LDA gives a substitutional Mo impurity at the Zr site (MoZr) in ZrIrGa₂ (Cmcm) (on 1 of 8 sublattice sites) a density of states N(E) averaged over approximately E_F ± 0.4 eV of 0.402 states/eV per atom.
PBEsol gives Mg₂Cd₅STe₆ (Cm) a cell length a of 32.26 angstrom, a lattice parameter b of 4.513 angstrom and a unit cell dimension c of 6.338 angstrom.
r2SCAN gives MgCd₃Se₃Te (P3m1) a calculated max. energy gap near E_F of 0.804 eV and a calculated HOMO-LUMO energy gap ΔE_HL of 0.804 eV.
r2SCAN gives Ta₈Ru (I4/mmm) a heat of formation of -0.1 eV/atom.
LDA gives a neutral Cu-on-Pd antisite (site 1 of 3) in Pd3CuO6 (R3) (40-atom cell, from the pure elements) (remark: doubtful: it includes the strain energy of another functional's geometry) a defect formation energy of -0.1 eV.
MACE-MPA-0 (machine-learned potential) gives a neutral Au interstitial (Auᵢ) in Au₃Al₂ (R3̄m) (gold-rich, 35 atoms/cell) a defect formation energy of 0.7 eV.
TM gives Ca₂Au₂Cu(1 0 0) surface (Immm) (t_film = 6.3 Å) an E_vac − E_F of 3.3 eV.
AM05 gives a substitutional Al impurity at the Sn site (AlSn) in Ag₂MnSnS₄ (I4̄2m) (on 1 of 4 sublattice sites) a density of states N(E) averaged over approximately E_F ± 0.4 eV of 0.224 states/eV per atom, a DOS spin polarization near E_F of 74.70 %, a total magnetic moment per cell of 18.93 μB and a maximum site-projected spin moment of 4.101 μB.